Calculations on a vacancy of O at the 180° domain wall on (100) in polar orthorhombic (Pca21) ZrO2 (with the tetragonal pattern kept and the polar layers in register, charge +2, defect at (0.25, 0.75, 0.25) of the non-polar parent's cell, 3-fold O site, one defect per 51 Å² of wall) with HSE06 on r²SCAN+rVV10 geometries (remark: not checked against measurements; the defect changes its form as the wall passes; uncorrected for its images' field, which can attract the wall) yield a size of its energy difference between the two domains of 0.011 eV.

With HSE06, we obtain for an N atom (bonded to 2 Si at 1.63 to 1.64 Å with an angle of 153°; 0.0 Å from the defect's centre; 4.5 Å into the amorphous Si2N2O from the interface) at an N dangling bond (backed by two Si) (charge -1; 4.5 Å into the amorphous Si2N2O from the interface) in a stack of (001)Si/Si2N2O structure (remark: one small model of the interface) an intrinsic-atomic-orbital (IAO) charge of N (ground state) of -1.20 e.

With rev-vdW-DF2, we obtain for CH2NH2 adsorbed on θ-CuAl2(001) with Al termination a net Bader charge on the adsorbate of -0.82 e, a work function change on adsorption (one adsorbate per 1.46 nm²) of -0.43 eV and a highest harmonic wavenumber of the adsorbate of 3356 cm-1.

With transition-state theory on RPBE//r²SCAN+rVV10, we obtain for the etch step (*Si)Si(OH)3 + HF(g) → *SiH + SiF(OH)3(g) (HF breaking the last Si-Si back bond; once the site has reacted with 2 H2O) on dimer-reconstructed Si(100)-(2×1) surface with each dimer atom capped by one H (surface area of 1.18 nm² per cell) (remark: r2SCAN+rVV10 missed its lab check on barriers) a log10 of the rate of crossing the barrier in s⁻¹ (from the gas at 1 Torr, per free site, 25 °C) of -19.2, a log10 of the rate of crossing the barrier in s⁻¹ (from the gas at 1 Torr, per free site, 250 °C) of -9.8, a log10 of the rate of crossing the barrier in s⁻¹ (from the gas at 1 Torr, per free site, 600 °C) of -4.7 and a log10 of the rate constant of crossing the barrier in s⁻¹ (from the adsorbed state, 25 °C) of -12.2.

With r²SCAN+rVV10 on rescaled r²SCAN geometries, we obtain for B at a vacancy trap on the Ta sublattice of TaC (Fm-3m) (B coordinated by 3 C, vacancy formation energy included, B from B2H6 releasing H2, removed Ta referenced to elemental Ta) (remark: not checked against measurements) a solution energy (without zero-point energy) of 4.30 eV and a solution energy (with zero-point energy from r2SCAN) of 3.97 eV.

Calculations on the reaction C=C + H2O → C(OH)-CH of one molecule with one C=C bond in amorphous carbon hydrogenated to 36 at.% H (model composition C96H54) (at one 1.33 Å bond picked as typical, with the attacked C bonded to 3 C, and the double bond's other C to 3 C at angles of 108° and 125° to the bond) with r²SCAN+rVV10 (remark: the glass is a bond-switching model) yield a zero-point correction to the energy of the molecule beside the bond before it reacts (relative to the free gas and the empty glass) of 0.08 eV and a zero-point correction to the reaction energy (from the free gas and the empty glass) of 0.18 eV.

With ωB97X-D3(BJ), we obtain for gaseous Fe(OH)⁺ (quintet, cation of: hydroxoiron) a zero-point energy of 0.312 eV.

With rev-vdW-DF2//r²SCAN+rVV10, we obtain for the reaction HBr(g) → Br(surface) + 1/2 H2(g) on initially bare Al(110), after adsorbing 4.4 Br per nm² (0.90 nm² cell) (remark: r2SCAN+rVV10 missed its lab check) a mean reaction energy (from zero up to this coverage) of -1.54 eV.

Calculations on C_{O} in MgO (Fm-3m) (charge +3, spin 1/2, about Cs symmetry, nucleus: Mg with 5 O at 1.96 to 2.15 Å and 1 C at 2.19 Å, 2.19 Å from the atom with the most spin, mean of 2 alike) with HSE06 (remark: this charge is never the stable one; the isotropic part lacks core polarization) yield an isotropic ²⁵Mg hyperfine coupling a of 0.12 MHz and an axial ²⁵Mg hyperfine coupling b (A∥ = a + 2b) of -0.62 MHz.

Calculations on the reaction Si-H* + ZnEt2 → Si-ZnEt* + C2H6 (ligand exchange on a hydrogen-ended surface) on hydrogen-terminated (100) surface of Si0.5Ge0.5 (2×1 reconstruction, one H per dimer atom) (A = 1.22 nm² per surface cell) with transition-state theory on HSE06-D3(BJ)//r²SCAN+rVV10 (remark: not checked against measurements; one random arrangement of the alloy) yield a log10 of the rate constant of crossing the barrier in s⁻¹ (from the adsorbed state, 100 °C) of -5.3, a log10 of the rate constant of crossing the barrier in s⁻¹ (from the adsorbed state, 200 °C) of -1.4, a log10 of the rate constant of crossing the barrier in s⁻¹ (from the adsorbed state, 300 °C) of 1.1 and a log10 of the rate constant of crossing the barrier in s⁻¹ (from the adsorbed state, 400 °C) of 2.8.

With r2SCAN, we obtain for GaAs (F-43m) with Bi on 6.25% of the As sites (1.4×10²¹ cm⁻³) (periodic array of neutral dopants, at the undoped r2SCAN lattice, no spin-orbit coupling) (remark: not checked against measurements) a number of free carriers per dopant in the host's bands of 0.00.

With transition-state theory with Eckart tunneling on ωB97M-V//ωB97X-D3(BJ), we obtain for the vapor-phase oxidative addition reaction between Ir(acac)(CO)2 and CH4 yielding IrH(acac)(CH3)(CO)2 (acac: acetylacetonate) (remark: this method missed its lab check on rates; may be far slower at low pressure) a log10 of the rate constant in cm³ molecule⁻¹ s⁻¹ (100 °C, high-pressure limit) of -35.3, a log10 of the rate constant in cm³ molecule⁻¹ s⁻¹ (200 °C, high-pressure limit) of -30.4, a log10 of the rate constant in cm³ molecule⁻¹ s⁻¹ (300 °C, high-pressure limit) of -27.2 and a log10 of the rate constant in cm³ molecule⁻¹ s⁻¹ (400 °C, high-pressure limit) of -24.9.

Calculations on the abstraction GeCl4(g) + SiH3(g) → GeCl3(g) + SiH3Cl(g) with PBE0-D3(BJ)//ωB97X-D3(BJ) yield a reaction enthalpy at 298 K of -71.6 kJ/mol.

With rev-vdW-DF2//r²SCAN+rVV10, we obtain for SiMe3(NMe2) adsorbed on amorphous Al2O3 with 7.2 F per nm² (adsorbed without dissociation, 0.90/nm²) (remark: not checked against measurements; one small patch, and a learned potential made the glass; the surface is metastable, as it has a lower form; a bond of the surface opens) an adsorption energy (negative if bound) of -1.76 eV.

With HSE06, we obtain for polar orthorhombic (Pca21) HfO2 with La on 18.8% of the cation sites and compensating vacancies on 4.69% of the O sites (stress-free, one quasi-random Hf26La6O61 cell) (remark: not checked against measurements; the polar phase is strongly distorted) a computed band gap (counting any defect levels) of 5.31 eV.

Calculations on Ru2Si (Pnma) (Ru-rich by 0.2 at.%) with RPBE + transition-state theory with r²SCAN vibrations (remark: the same calculation in r2SCAN missed its lab check on diffusion in compounds; a lower path may exist) yield a Arrhenius activation energy at 300 °C of the net-transport (not tracer) diffusivity of whole formula units (along a) of 4.25 eV, a log10 of the net-transport (not tracer) diffusivity of whole formula units in cm²/s at 100 °C (along a) of -54.7, a log10 of the net-transport (not tracer) diffusivity of whole formula units in cm²/s at 300 °C (along a) of -35.4 and a log10 of the net-transport (not tracer) diffusivity of whole formula units in cm²/s at 400 °C (along a) of -29.8.